## sapphire (Al₂O₃), (Zn_Al + Hᵢ) complex, spin-polarized, total moment 2 μB at charge state +2 and 1 μB at charge state +1
DD-r2SCAN results
remark: it has rearranged away from the named sites; such values missed their lab check
lattice relaxation energy in charge state +2, starting from the relaxed structure of charge state +1: 1.78 eV
lattice relaxation energy in charge state +1, starting from the relaxed structure of charge state +2: 1.64 eV